Calculated properties

SevenNet-0 (machine-learned potential) predicts that Pb7Si (P-4m2) (remark: doubtful: it relaxed to a cell whose proportions differ from the given one's by over 8%; without LO-TO splitting) has an ω_max(Γ) of 218 1/cm.
MACE-MPA-0+D3(BJ) (machine-learned potential) predicts that Cs2Pb2STe2 (C2/m) (remark: without LO-TO splitting) has an ω_max(Γ) of 202 1/cm.
Stillinger-Weber (force field) predicts that CdHg5S5Se (P3m1) (remark: without LO-TO splitting) has an ω_max(Γ) of 364 1/cm.
PET-OMat-S (machine-learned potential) gives SnZn6S7 (R3m) (remark: without LO-TO splitting) an ω_max(Γ) of 328 1/cm.
SevenNet-0 (machine-learned potential) predicts that SrCa2As2 (P-3m1) (remark: without LO-TO splitting) has an ω_max(Γ) of 190 1/cm.
PET-OMat-S (machine-learned potential) gives CsCdCoH6 (P312) (remark: without LO-TO splitting) an ω_max(Γ) of 1822 1/cm.
PET-OMat-S (machine-learned potential) gives Nd2FeCrO6 (P4/mmm) (remark: without LO-TO splitting) an ω_max(Γ) of 688 1/cm.
PBEsol predicts that Ir2Te (P63/mmc) (remark: without LO-TO splitting) has an ω_max(Γ) of 159 1/cm.
MACE-MPA-0 (machine-learned potential) predicts that Co3Zn (Imm2) (remark: without LO-TO splitting) has an ω_max(Γ) of 274 1/cm.
PBEsol gives Sc4Co3 (R-3m) (remark: without LO-TO splitting) an ω_max(Γ) of 273 1/cm.
MACE-MPA-0 (machine-learned potential) gives Ca3Mn2CoRu3Sb6 (F222) (remark: without LO-TO splitting) an ω_max(Γ) of 225 1/cm.
PET-MAD-S 1.6+D3(BJ) (machine-learned potential) gives Be2HgZn2Te5 (I-4m2) (remark: without LO-TO splitting) an ω_max(Γ) of 470 1/cm.
LDA gives Sc5Co4Ge (P4/mmm) (remark: doubtful; without LO-TO splitting) an ω_max(Γ) of 321 1/cm.
PET-OMat-S (machine-learned potential) predicts that Mn2Al5Ga (Pbam) (remark: not the ground state; without LO-TO splitting) has an ω_max(Γ) of 357 1/cm.
PBEsol gives Na2WBr6 (Fm-3m) (remark: without LO-TO splitting) an ω_max(Γ) of 227 1/cm.
MACE-MPA-0 (machine-learned potential) gives ordered AgBSTe0.5Se0.5 (C2) (remark: doubtful: it relaxed to a cell whose proportions differ from the given one's by over 8%; without LO-TO splitting) an ω_max(Γ) of 627 1/cm.
PET-OMat-S (machine-learned potential) gives Pt2Zn (P63/mmc) (remark: without LO-TO splitting) an ω_max(Γ) of 204 1/cm.
SevenNet-0 (machine-learned potential) gives RuNi2Si2 (I4/mmm) (remark: without LO-TO splitting) an ω_max(Γ) of 559 1/cm.
r²SCAN predicts that a sheet of SnSe (biaxial strain ε_∥ = +3%) (remark: doubtful: it relaxed to a cell whose proportions differ from the given one's by over 8%; without LO-TO splitting) has an ω_max(Γ) of 211 1/cm.
PBEsol predicts that ScRuC2 (P4/nmm) (remark: without LO-TO splitting) has an ω_max(Γ) of 1217 1/cm.
PET-OMat-S (machine-learned potential) gives Ta2Nb2CrN5 (P-6m2) (remark: without LO-TO splitting) an ω_max(Γ) of 654 1/cm.
PET-OMat-S (machine-learned potential) gives Y2Mn3NiSi4 (P-4m2) (remark: without LO-TO splitting) an ω_max(Γ) of 410 1/cm.
r²SCAN+D3(BJ) gives C16H22Br6F2Sb2Sn (P-1) (remark: without LO-TO splitting) an ω_max(Γ) of 3208 1/cm.
PET-OMat-S (machine-learned potential) predicts that RhNi6AgAl8 (Cmmm) (remark: without LO-TO splitting) has an ω_max(Γ) of 357 1/cm.
PBEsol predicts that Y3Fe2Au (P4/mmm) (remark: doubtful: the cell's symmetry or starting geometry may have kept it from a lower structure; without LO-TO splitting) has an ω_max(Γ) of 200 1/cm.
PET-OMat-S (machine-learned potential) gives Fe7Mn (Pmmm) (remark: without LO-TO splitting) an ω_max(Γ) of 315 1/cm.
MACE-MPA-0 (machine-learned potential) predicts that BaPbHf2O6 (Pmm2) (remark: without LO-TO splitting) has an ω_max(Γ) of 710 1/cm.
PBEsol gives MnNiSn (P63/mmc) (remark: without LO-TO splitting) an ω_max(Γ) of 248 1/cm.
SevenNet-l3i5 (machine-learned potential) gives Fe2Ag3Ge (P63/mmc) (remark: without LO-TO splitting) an ω_max(Γ) of 283 1/cm.
N12 gives ErNiAs (F-43m) (remark: without LO-TO splitting) an ω_max(Γ) of 176 1/cm.
GFN1-xTB (tight binding) predicts that MgPt8 (I4/mmm) (remark: without LO-TO splitting) has an ω_max(Γ) of 184 1/cm.
PET-OMat-S (machine-learned potential) predicts that Cr2AlN (P63/mmc) (remark: without LO-TO splitting) has an ω_max(Γ) of 586 1/cm.